Computed values

At the transition-state theory with Eckart tunneling on ωB97M-V//ωB97X-D3(BJ) level, the gas-phase protolysis Cu(Me-amd) + N2H4 → Cu(NH2NH) + HMe-amd (HMe-amd: N,N'-dimethylacetamidine, Me-amd: N,N'-dimethylacetamidinate) (remark: this method missed its lab check on rates; in ωB97M-V at 300 °C it's limited by the products' separation, so only an upper bound; overstated, as the saddle lies below the reactants; the pair may be trapped as a complex) shows a log10(k_∞/cm³ molecule⁻¹ s⁻¹) at 100 °C of -18.3, a log10(k_∞/cm³ molecule⁻¹ s⁻¹) at 200 °C of -16.1, a log10(k_∞/cm³ molecule⁻¹ s⁻¹) at 300 °C of -14.7 and a log10(k_∞/cm³ molecule⁻¹ s⁻¹) at 400 °C of -13.7.

At the HSE06 level, a carbon–silicon divacancy in 4H-SiC in P63mc (4H polytype, charge -1, spin 1/2, on the quasi-cubic site of C and the quasi-cubic site of Si, about Cs symmetry, nucleus: Si with 4 C at 1.84 to 1.90 Å, 1.84 Å from the atom with the most spin) (remark: the isotropic part lacks core polarization) shows a ²⁹Si HFC A_xx (principal value of smallest magnitude) of 28.1 MHz, a ²⁹Si A-tensor principal component of second-largest magnitude of 29.1 MHz and a largest-magnitude principal value of the ²⁹Si hyperfine tensor of 31.0 MHz.

According to r²SCAN+rVV10, tetrakis(ethylmethylamido)hafnium adsorbed on amorphous Ta2O5 surface with an OH density of 4.7 nm⁻² (in-plane cell area 1.27 nm²) (remark: not checked against measurements; crowded by its periodic images; one patch of a glass that a learned potential made; the slab has a lower form) has a molecular E_ads, negative for exothermic adsorption of -2.12 eV.

According to RPBE//r²SCAN+rVV10, the etch step *Al + *OH + HBr(g) → *Al-Br + H2O(g) (HBr turning OH into H2O; once the site has reacted with 1 HBr) on bare (0001) surface of α-Al2O3 (A_cell = 1.37 nm²) (remark: not checked against measurements; the barrier may be largely the molecule's release from another site) has an activation energy from the adsorbed state of 0.56 eV, a transition state energy E_TS referenced to the free reactants of 0.08 eV, a backward activation energy E_a,b (adsorbed products as reference) of 0.86 eV and a maximum energy increase from any state to any later state along the reaction path, counting desorption of 0.64 eV.

At the r²SCAN level, Mo at the coincidence interface of Ru(0001) with bcc Ta(110) (substituting on the most open Ru site, one solute atom per 0.76 nm², matched at 6:5 surface cells, rotated by 19.5°, Ta strained by 0.2% and -1.8%) (remark: not checked against measurements; an idealized interface, with no sites tried inside the Ta) shows a ΔE_seg (bulk Ru substitutional reference, negative = exothermic segregation) of 0.24 eV.

According to RPA@PBEsol//r²SCAN+rVV10, the reaction HCl(g) → HCl(surface, split or whole) on rearranged form of amorphous SiO2 with OH, after adsorbing 1.4 HCl per nm² (1.45 nm² cell) (remark: not checked against measurements; a rebuilt layer, which a real surface needn't reach; one patch of a glass that a learned potential made) has a mean energy change of the reaction on going from zero to this coverage of -0.49 eV.

At the rev-vdW-DF2 level, atomic phosphorus overlayer on the platinum (111) surface (slab cell with a surface area of 1.29 nm²) shows a work function at an adsorbate density of 0.8 nm⁻² of 5.81 eV, an average net Bader charge on each adsorbate at 0.8 nm^-2 of 0.45 e, a work function at an adsorbate density of 2.3 nm⁻² of 5.53 eV, an average net Bader charge on each adsorbate at 2.3 nm^-2 of 0.45 e, a work function at an adsorbate density of 4.7 nm⁻² of 5.24 eV and an average net Bader charge on each adsorbate at 4.7 nm^-2 of 0.43 e.

At the r²SCAN level, an In atom (bonded to 5 O; 3.06 Å from the defect) at interstitial H (charge +1; as a hydroxyl; nearest metals Ga at 2.4 Å, In at 2.6 Å, In at 2.9 Å, In at 3.1 Å and In at 3.3 Å) in amorphous InGaZnO_x (In/Ga/Zn molar ratio 10/1/1) (remark: such values missed their lab check, which had only other elements; a learned potential made the glass; includes a lasting rearrangement of the glass) shows a ¹¹⁵In quadrupolar coupling constant C_Q of -200 MHz and an electric field gradient asymmetry parameter of 0.20.

According to optB88-vdW//rev-vdW-DF2, the reaction cyclo[CH2CH2CH2CH2CH2]* → cyclo[CH2CH2CH2CH2CH]* + H* on Al/Sc-terminated Al3Sc(111) (remark: not checked against measurements) has a Δ_rE for separately adsorbed species of 0.13 eV.

At the CCSD(T)//ωB97X-D3(BJ) level, the gas-phase electron-impact dissociative ionization Co(SiCl3) + e⁻ → SiCl3⁺ + Co + 2e⁻ (remark: not checked against measurements) shows a minimum energy thermochemically required for the reaction at 0 K of 10.64 eV.

At the HSE06 level, Be and Si co-doped wurtzite AlN (16.7% and 16.7% of cation sites, respectively) (zero stress, one Al32Be8Si8N48 special quasirandom structure (SQS)) shows a clamped static relative permittivity perpendicular to the c axis of 8.69 and a static dielectric tensor component ε_33 at fixed strain of 9.90.

At the ωB97X-D3(BJ) level, gas-phase ligand exchange between MoO2Br2 and Al(C2H5)3 to form MoO2(C2H5)Br and Al(C2H5)2Br shows an entropy of reaction at 298 K and 1 bar of 11.7 J/(mol K) and a reaction zero-point energy change ΔE_ZPE of 1.9 kJ/mol.